Calculated properties

a mean-field microkinetic model on r2SCAN+rVV10//rev-vdW-DF2 (worse than guessing on published processes) run on thermal ALD of W on W(110) from WOCl4, then Zn(C2H5)2, doses: 10 Pa for 2 s then 100 Pa for 10 s, with 5 s purges (remark: this model missed its lab check; no growth of W, with solid C favoured; that may be false, as this functional puts deposition too far uphill) finished: net W growth per cycle (100 °C) = 0.00 atoms/nm², net W growth per cycle (200 °C) = 0.00 atoms/nm², net W growth per cycle (300 °C) = 0.00 atoms/nm², net W growth per cycle (400 °C) = 0.00 atoms/nm²